Calculated properties

| formula | space group | system | theory | result |
|---|---|---|---|---|
| wurtzite GaP | P63mc | Ga 2p core level, reference: gallium, in space group 64 | r2SCAN | binding energy with respect to the top of the valence band 1116.61 eV; shift in binding energy 0.21 eV; initial-state contribution to the binding energy shift -0.48 eV; core-hole screening contribution to the binding energy shift 0.70 eV |
| Sc2SeS2 | Immm | Sc 2p3/2 | HSE06 | binding energy with respect to the top of the valence band 399.22 eV |
| wurtzite-stannite Cu2HgSiS4 | - | Cu 2p, reference: copper, in space group 225 | r2SCAN | binding energy with respect to the top of the valence band 932.26 eV; shift in binding energy -0.44 eV; initial-state contribution to the binding energy shift -1.49 eV; core-hole screening contribution to the binding energy shift 1.05 eV |
| calcium iron nitride Ca2FeN2 | C2/m | Ca 2p, reference: calcium, in space group 225 | r2SCAN | binding energy with respect to the top of the valence band 345.08 eV; shift in binding energy -1.12 eV; initial-state contribution to the binding energy shift -2.44 eV; core-hole screening contribution to the binding energy shift 1.32 eV |
| Ge4Se3S | P-1 | Ge 3d core level, reference: germanium, in space group 227 | r2SCAN | binding energy with respect to the top of the valence band 29.83 eV; shift in binding energy 0.47 eV; initial-state contribution to the binding energy shift 0.07 eV; core-hole screening contribution to the binding energy shift 0.40 eV |
| rock-salt barium monotelluride | - | Ba 3d5/2 | HSE06 | binding energy with respect to the top of the valence band 775.24 eV |
| In7AlSb8 | F-43m | Sb 3d5/2 core level | HSE06 | binding energy with respect to the top of the valence band 524.72 eV |
| Sr3P2F | C2/c | Sr 3d, reference: strontium, in space group 225 | r2SCAN | binding energy with respect to the top of the valence band 132.98 eV; shift in binding energy -1.22 eV; initial-state contribution to the binding energy shift -2.14 eV; core-hole screening contribution to the binding energy shift 0.93 eV |
| double perovskite Ca2TiSiO6 | - | O 1s | HSE06 | binding energy with respect to the top of the valence band 527.20 eV |
| lead tin telluride Pb7SnTe8 | Fm-3m | Te 3d, reference: NiTe2, in space group 164 | r2SCAN | binding energy with respect to the top of the valence band 572.27 eV; shift in binding energy -0.35 eV; initial-state contribution to the binding energy shift -0.85 eV; core-hole screening contribution to the binding energy shift 0.51 eV |
| Sc2S3 (discandium trisulfide) | Fddd | S 2p, reference: 2H-TaS2, in space group 194 | r2SCAN | binding energy with respect to the top of the valence band 160.27 eV; shift in binding energy -0.54 eV; initial-state contribution to the binding energy shift -1.16 eV; core-hole screening contribution to the binding energy shift 0.62 eV |
| barium zirconium titanium oxide Ba4Zr3TiO12 | P4/mmm | O 1s | HSE06 | binding energy with respect to the top of the valence band 526.18 eV |